{"compound": "polar orthorhombic (Pca21) HfO2 with Nd on 12.5% of the cation sites and compensating vacancies on 3.12% of the O sites", "system": "stress-free, one Hf28Nd4O62 SQS, monodomain, 1 = long axis, 3 = polarization direction with fluorite as the nonpolar reference", "method": "r2SCAN+rVV10", "remark": "the polar phase is strongly distorted", "clamped-ion piezoelectric stress constant e33 [C/m2]": 0.42, "ionic contribution to the piezoelectric coefficient e33 [C/m2]": -0.81, "clamped-ion elastic stiffness constant c33 [GPa]": 448}
{"compound": "reaction of Al(N(CH3)2)2* with TiBr4* to form Al(N(CH3)2)2Br* and TiBr3* on Al-terminated Al3Ti(110)", "method": "optB88-vdW//rev-vdW-DF2", "remark": "this method puts whole depositions too far uphill; the program warned about an electronic state", "reaction energy for separately adsorbed reactants and products [eV]": -0.10}
{"compound": "zirconium diboride", "space_group": "P6/mmm", "system": "slip by 1/3[2-1-10] on the (01-11) plane, interplanar spacing 1.45 Å at the slip plane", "method": "RPBE on r2SCAN geometries", "remark": "not checked against measurements", "unstable SFE with out-of-plane relaxation only [mJ/m²]": 3890}
{"compound": "non-crystalline InGaZnO4 formed by cooling at 270 kelvin per picosecond", "system": "Zn atom (bonded to 4 O at 1.92 to 2.07 Å), quenched structure 8, no defects", "method": "r2SCAN", "remark": "such values missed their lab check; a learned potential made the glass; the sign means little, as η is near 1", "C_Q(⁶⁷Zn) [MHz]": 20.7, "quadrupole asymmetry parameter η": 0.93}
{"compound": "aqueous GeH(GeH3)F–H + H2O reaction (Ge–H cleavage, germanium cluster model)", "system": "neat H₂O, associative path, 3 added explicit H₂O", "method": "B3LYP-D4/C-PCM", "remark": "this method missed its lab check; ωB97M-V's barriers for Ge and SiGe are far above those from measured etch rates", "free-energy increase ΔG at 25 °C between the two states identified by ωB97M-V as setting the barrier [kJ mol⁻¹]": 141.6}
{"compound": "gas-phase reaction TaF3 → TaF2 + F", "method": "a collision-limit estimate on CCSD(T)//PBE0-D3(BJ) with Lindemann falloff", "remark": "not checked against measurements; a ground state's spin is unsure; the products need a change of spin", "log10 of the upper limit to the rate constant in s⁻¹ at 300 °C in 100 Pa of N2": -43.3}
{"compound": "wurtzite GaN with Li on 12.5% of the cation sites and Hf on 25% of the cation sites", "system": "stress-free, one quasi-random Ga30Hf12Li6N48 cell, single domain", "method": "r2SCAN+rVV10", "remark": "this method missed its lab check", "piezoelectric strain constant d33 [pm/V]": 29.7, "piezoelectric strain constant d31 [pm/V]": -9.8, "piezoelectric strain constant d15 [pm/V]": -2.6, "effective d33,f of a film clamped by its substrate, along c [pm/V]": 16.78}
{"compound": "α-cristobalite SiO2(101) surface with a single-silanol density of 4.9 nm⁻²", "system": "reaction O-H* + MoO2Cl2 → O-MoO2Cl* + HCl at a full inhibitor layer of (dimethylamino)trimethylsilane (bound by SiMe3(NMe2) + H* → SiC3H9* + C2H7N; 2.5 per nm²), cell footprint 1.63 nm², gas pressure set to 10 Pa", "method": "transition-state theory on rev-vdW-DF2//r2SCAN+rVV10", "remark": "not checked against measurements; with estimated vibrations", "activation energy for reaction out of the adsorbed state from the Arrhenius equation at 400 °C [eV]": 0.93, "log10 of the first-order rate constant for reaction of the adsorbed species, in s⁻¹, at 400 °C": 3.6, "log10 of the reverse rate constant in s⁻¹ at 400 °C": 9.5, "log10 of the reaction probability per impingement at T = 400 °C": -11.7}
{"compound": "SiH2(NMe2)2 adsorbed on amorphous Al2O3 with 7.2 OH per nm²", "system": "non-dissociative adsorption, θ = 0.90 nm⁻²", "method": "RPBE-D3//r2SCAN+rVV10", "remark": "not checked against measurements; one small patch, and a learned potential made the glass; the surface is metastable, as it has a lower form", "adsorbate binding energy E_b (more negative = stronger binding) [eV]": -1.30}
{"compound": "Si(CH3)2(OC(CH3)(CHC(CH3)(O)))* → acac* + Si(CH3)2* on Ru(0001)", "system": "acac: acetylacetonate", "method": "harmonic transition-state theory on rev-vdW-DF2", "remark": "this method missed its lab check on barriers", "log10 of the forward rate constant in s⁻¹ at 200 °C": 8.6, "log10 of the forward rate constant in s⁻¹ at 300 °C": 9.4, "log10 of the forward rate constant in s⁻¹ at 400 °C": 10.0, "common logarithm of the rate constant of the back reaction in s⁻¹ per site, at 300 °C and unit coverages": 9.1}
{"compound": "beta-silicon carbide", "system": "substitutional niobium on the silicon site, +1 charge state, excluding phonon scattering by free carriers", "method": "PBEsol (partly with r2SCAN force constants) + T-matrix and Boltzmann transport", "remark": "the same calculation in r2SCAN missed its lab check on dopants that give free carriers; the defect's scattering is probably a little low; may not be converged in the phonon mesh; from a small supercell, whose images affect the defect strongly", "phonon thermal conductivity at 300 K and a defect density of 1 × 10¹⁷ cm⁻³ [W/mK]": 479, "lattice component of the thermal conductivity at 300 K with 1 × 10¹⁸ defects per cm³ [W/mK]": 453, "phonon contribution to the thermal conductivity at 300 K with 1 × 10¹⁹ defects per cm³ [W/mK]": 356, "lattice thermal conductivity at 300 K for a defect concentration of 1 × 10²⁰ cm⁻³ [W/mK]": 192}
{"compound": "silicon", "system": "molybdenum interstitial defect, zero net charge", "method": "PBEsol (partly with r2SCAN force constants) + T-matrix and Boltzmann transport", "remark": "the same calculation in r2SCAN missed its lab check; from a small supercell, whose images affect the defect strongly", "defect density threshold for 10% suppression of κ_ph at T = 300 K [cm^-3]": 4.9e+18, "defect density threshold for 50% suppression of κ_ph at T = 300 K [cm^-3]": 7.5e+19}
{"compound": "a-In-Ga-O (cation ratio In:Ga = 3:1)", "system": "O atom (bonded to 2 In and 1 Ga at 1.92 to 2.11 Å), quenched structure 4, no defects", "method": "LAK on r2SCAN geometries", "remark": "such values missed their lab check; a learned potential made the glass", "¹⁷O QCC (C_Q) [MHz]": 4.23}
{"compound": "2H-molybdenum disulphide", "space_group": "P63/mmc", "system": "magnesium interstitial defect, chemical potentials referenced to the elemental phases", "method": "r2SCAN+rVV10 with HSE06 band edges", "remark": "a lower state may be missing; not checked against measurements", "defect formation enthalpy with the Fermi energy at midgap [eV]": -0.27, "stable charge state q at midgap E_F [e]": 2}
{"compound": "anatase-phase TiO2 in which hafnium replaces 1 of the titanium atoms in 8 formula units", "system": "(101) film at +2% biaxial strain, space group P1, the ideal anatase cell's axes", "method": "PBEsol", "remark": "the same calculation in r2SCAN+rVV10 missed its lab check; the cell is polar, so this may be a frozen ferroelectric's response; r2SCAN+rVV10 missed a lab check of how strain shifts anatase's soft mode", "polar soft-mode frequency ω_SM along a [1/cm]": 104, "polar soft-mode frequency ω_SM along b [1/cm]": 120, "polar soft-mode frequency ω_SM along c [1/cm]": 280, "relative contribution of the soft mode to the lattice dielectric constant along a": 0.28, "soft-mode fraction of the ionic dielectric constant along b": 0.34, "fraction of the c-axis ionic permittivity due to the soft mode": 0.18}
{"compound": "baddeleyite-type hafnia", "system": "diffusion of interstitial calcium, path: the lowest for long-range travel within one plane, charge +2", "method": "HSE06", "remark": "not checked against measurements", "diffusion energy barrier [eV]": 2.26}
{"compound": "beta-silicon nitride", "system": "hydrogen interstitial defect neighboring substitutional phosphorus on the silicon site, charge -1, spin 1/2, about C1 symmetry, nucleus: Si with 4 N at 1.72 to 1.74 Å, 2.59 Å from the atom with the most spin", "method": "DD-PBE0 on HSE06 geometries", "remark": "this charge is never the stable one; the isotropic part lacks core polarization", "isotropic ²⁹Si hyperfine parameter A_iso [MHz]": -15.5, "anisotropic ²⁹Si hyperfine constant b (A∥ = a + 2b) [MHz]": -1.61}
{"compound": "free-standing ZrO2 slab (parent phase: antipolar orthorhombic Pbca, orientation: (100), cation layers: 6)", "system": "indexed using lattice parameters 10.1, 5.3 and 5.1 Å, applied biaxial strain of +1.5%, nothing adsorbed", "method": "one-shot HSE06 on r2SCAN+rVV10 orbitals and geometries", "remark": "this method missed its lab check; the k-mesh can miss a band edge", "ionisation energy I from bulk E_v (mean of top and bottom faces) [eV]": 8.62}
{"compound": "gaseous GeH2(OH)2⁻", "system": "doublet, anion of: dihydroxygermane", "method": "ωB97X-D3(BJ)", "remark": "the ion is at best metastable", "length of the shortest bond between central Ge and ligand H [Å]": 1.560, "longest Ge–H distance from the central atom to a ligand [Å]": 1.577, "Ge–O distance (center to ligand) [Å]": 1.925, "θ(H–Ge–H) [degrees]": 105, "smallest ∠(H–Ge–O) [degrees]": 93, "maximum bond angle θ(H-Ge-O) [degrees]": 102}
{"compound": "a-In-Zn-O (cation ratio In:Zn = 1:1)", "system": "O atom (neighbours Zn at 2.01 Å (which has 4 O), In at 2.12 Å (5 O), In at 2.24 Å (5 O)), quenched structure 1, no defects", "method": "LAK ΔSCF on r2SCAN geometries", "remark": "not checked against measurements; a learned potential made the glass", "oxygen 1s core-level binding energy minus its mean value in the film without defects [eV]": -0.06}
{"compound": "a regular Hf-O bond near the interface of amorphous HfO2 on amorphous In2O3", "system": "2.0 Å into the amorphous HfO2 from interface 1, total charge 0, reaction: among the atoms of Hf-O + HF, a step that breaks In-O, In-O, In-O, In-O, In-O, Hf-O, Hf-O, Hf-F, Hf-O, Hf-O and Hf-F and forms In-O, In-O, In-O, In-O, Hf-O, Hf-O, Hf-F, Hf-F, Hf-O and Hf-O", "method": "HISS", "remark": "one path at one site in one model; may include a change elsewhere in the stack; not checked against measurements", "energy of reaction (final minus initial state) [eV]": 0.67}
{"compound": "beta-gallium(III) oxide", "space_group": "C2/m", "system": "substitutional iron on the gallium site, Ga site, CN = 6 (O), d_avg = 2.00 Å, M = 4 μB (q = +1), 5 μB (q = 0)", "method": "HSE06", "remark": "the spin is unsure; the host also self-traps holes; from an extrapolated curve; such barriers missed their lab check, and real ones can be far lower", "classical hole-capture energy barrier from the crossing of the configuration-coordinate curves, initial charge 0 [eV]": 0.03, "Marcus barrier height for hole trapping at the defect with charge 0 [eV]": 0.04}
{"compound": "nickel monoaluminide", "space_group": "Pm-3m", "system": "vacancy-mediated cobalt diffusion, occupying the Ni lattice site, associated with a missing Ni atom", "method": "RPBE on r2SCAN geometries", "remark": "the same calculation in r2SCAN missed its lab check; an upper bound", "diffusion activation energy at constant vacancy concentration [eV]": 2.82}
{"compound": "gaseous SiMe(iPr)", "system": "name: isopropyl(methyl)silicon", "method": "ωB97M-V//ωB97X-D3(BJ)", "remark": "not checked against measurements", "EA_adiab [eV]": 0.46}
{"compound": "m-ZrO2 (space group P21/c) with uncompensated oxygen vacancies at 1.56% of oxygen sites", "system": "clamping: polar-phase (001) plane at 0% biaxial strain, orientation: lowest in energy for this phase, cell: Zr32O63", "method": "r2SCAN", "remark": "not checked against measurements", "ε_r^S (static, mean)": 20.2, "static ε^S_33 in the film frame, long axis along the normal and twofold axis in the plane": 16.7, "mean high-frequency relative permittivity": 5.08, "lowest principal static dielectric constant at constant strain": 16.4, "intermediate principal component of the static permittivity tensor (clamped)": 21.8, "largest principal static dielectric constant at fixed strain": 22.5}
{"compound": "the reaction HN(CH3)2* → N(CH3)2* + H* on Si-terminated IrSi(011) (axes b < a < c)", "method": "harmonic transition-state theory on optB88-vdW//rev-vdW-DF2", "remark": "the same calculation in rev-vdW-DF2 missed its lab check on barriers", "log10 of the forward rate constant in s⁻¹ at 200 °C": 6.6, "log10 of the forward rate constant in s⁻¹ at 300 °C": 7.7, "log10 of the forward rate constant in s⁻¹ at 400 °C": 8.5, "common logarithm of the rate constant of the back reaction in s⁻¹ per site, at 300 °C and unit coverages": 7.2, "log₁₀ of the surface reaction probability per collision from the gas phase at 300 °C": 0.0}
{"compound": "gaseous BBr3(PMe3)", "system": "name: tribromo(trimethylphosphine)boron", "method": "binary-encounter-Bethe (BEB) theory on Hartree-Fock orbitals with an ωB97M-V threshold", "remark": "not checked against measurements", "electron-impact ionization rate constant (Maxwellian EEDF, T_e = 2 eV) [m³/s]": 8.1e-16, "electron-impact ionization rate constant (Maxwellian EEDF, T_e = 3 eV) [m³/s]": 6.3e-15, "electron-impact ionization rate constant (Maxwellian EEDF, T_e = 5 eV) [m³/s]": 3.9e-14, "electron-impact ionization rate constant (Maxwellian EEDF, T_e = 10 eV) [m³/s]": 1.9e-13}
{"compound": "polar orthorhombic (Pca21) ZrO2 with Al on 6.25% of the cation sites and Ta on 6.25% of the cation sites", "system": "(001) film at -2% biaxial strain, one quasi-random Zr28Al2Ta2O64 cell, single domain, axis 1 the long one and 3 along the polarization as counted from fluorite", "method": "r2SCAN", "remark": "not checked against measurements; functionals disagree widely", "effective thin-film piezoelectric coefficient d33,f (substrate-clamped, along the surface normal) [pm/V]": -1.40}
{"compound": "gaseous SiBr2I", "system": "name: dibromoiodosilyl radical", "method": "ωB97M-V//ωB97X-D3(BJ)", "cation energy change on optimisation from the neutral molecule's geometry [eV]": -1.03, "ΔE_relax (anion, neutral geometry → anion geometry) [eV]": -0.95}
{"compound": "amorphous In-Ga-Zn oxide (In:Ga:Zn = 10:1:1)", "system": "O atom (bonded to 4 In; 3.14 Å from the defect) at an O vacancy holding two H (charge +2; as one H on metal and a hydroxyl; the missing O was bonded to 4 In; nearest metals In at 2.1 Å, In at 2.2 Å, In at 2.3 Å, In at 2.3 Å and In at 3.4 Å)", "method": "LAK on r2SCAN geometries", "remark": "such values missed their lab check; a learned potential made the glass; the sign means little, as η is near 1", "¹⁷O QCC (C_Q) [MHz]": 1.40}
{"compound": "perovskite-type CaTiO3 in which tantalum replaces 1 of the titanium atoms and nitrogen replaces 1 of the oxygen atoms in 8 formula units", "system": "most favorable arrangement found, cell and ions relaxed, space group P1, referred to pseudo-cubic axes a ≤ b ≤ c", "method": "PBEsol on r2SCAN+rVV10 geometries", "remark": "not checked against measurements", "mean Born dynamical charge of nitrogen in the a direction [e]": -2.16, "bb component of the Born effective charge tensor averaged over N sites [e]": -2.20, "mean Z*_cc(N) [e]": -7.12}
{"compound": "amorphous HfO2 between TaN(001) electrodes", "system": "Hf atom (bonded to 6 O at 2.02 to 2.31 Å and 1 N at 2.36 Å; 2.3 Å into the amorphous HfO2 from the electrode's outer plane) in a stack", "method": "LAK ΔSCF on r2SCAN geometries", "remark": "atoms' shifts narrowly missed their lab check; one small model of the interface; a final state screened by an electron from the metal, up to 1 eV under the poorly screened one; the oxide's binding energies are probably too high", "Hf 4f BE shift vs. HfF4(g) (solid from E_F, gas from E_vac) [eV]": -7.96}